DFT results

* rutile SnO2 [P42/mnm], interstitial Cu, charge +2, 1 unpaired electron: r2SCAN d(Cu–O) for the 2 closest O atoms 1.85 Å, k_stretch(Cu–O) for the 2 nearest O atoms 14.1 eV/Å², distance from Cu to each of its 3rd to 6th closest O neighbors 2.21 Å, Cu–O stretching force constant for the 3rd to 6th nearest O atoms 1.1 eV/Å²